Compound & Symmetry & Case & Functional & Remark & Result \\
\hline
Ni₂Zn₂Ge & P3̄m1, #164 & (101̄0) surface plane, 13.6 Å thick film & hybrid DFT (HSE06) & - & density of states within about 0.2 eV of the Fermi level 0.324 states/eV per atom \\
Ga₃Al₂P₃Sb₂ & Cm, #8 & neutral P-on-Al antisite, vs. pure elements, 30 atoms/cell & SevenNet-l3i5 (machine-learned potential) & - & defect formation energy 2.05 eV \\
CoNiCu₂ & P2/m, #10 & Zn atom occupying a Cu lattice site (next to 2 Co, 6 Cu and 4 Ni), doped with 25% zinc & PBEsol+DMFT & - & largest lasting moment of a d shell in the paramagnet 1.020 μB; largest instantaneous moment of a d shell 1.631 μB \\
LiSr2Fe2N3 & C2/c & - & vdW-DF & - & density of states within about 0.4 eV of the Fermi level 0.371 states/eV per atom; largest spin moment on one atom 1.875 μB \\
AgZnVO₄ & I4̄, #82 & (100) surface plane, 7.6 Å thick film & HISS & - & calculated band gap 4.58 eV \\
Nb2MoZn & P4/mmm & Hf substituting for Nb, 1 in 16 & r2SCAN+SOC & - & density of states within about 0.4 eV of the Fermi level 0.530 states/eV per atom \\
InAl₅P₆ & C222, #21 & neutral Al-site vacancy (site 2 of 3), 24 atoms per supercell & DFT-PBEsol & doubtful: the cell, or its vacuum, may be too small for this result & calculated widest gap near the Fermi level 1.108 eV \\
CaCoSb₂ & P4/nmm, #129 & - & DFT-PBEsol & - & density of states within about 0.2 eV of the Fermi level 0.498 states/eV per atom; spin polarisation near the Fermi level 19.05 %; largest spin moment on one atom 0.574 μB \\
CsSnS₃ & P1̄, #2 & - & DFT-PBEsol & - & volume 31.2 Å³ per atom \\
GaAl₂P₂Sb & Cm, #8 & - & hybrid DFT (HSE06) & - & energy of formation -0.48 eV per atom \\
Ti₃Pt₂NiSi₃ & P3m1, #156 & (112̄0) surface plane, 4.1 Å thick film & hybrid DFT (HSE06) & - & ionization potential 4.12 eV \\
ScRhGaAl₄ & P4/mmm, #123 & neutral Al-site vacancy, vs. pure elements, 28 atoms/cell & hybrid DFT (HSE06) & doubtful: it includes the strain energy of another functional's geometry & defect formation energy 1.96 eV \\